A palladium-on-magnesium substitution (Pd_Mg) in periclase (magnesium oxide) (charge 0, spin 1, about Oh symmetry, nucleus: Mg with 6 O at 2.10 to 2.11 Å, 2.98 Å from the atom with the most spin, mean of 12 alike) was studied in r2SCAN on HSE06 geometries, where its CQ(²⁵Mg) equals 1.40 MHz and its Voronoi spin population of the atom equals -0.003 electrons.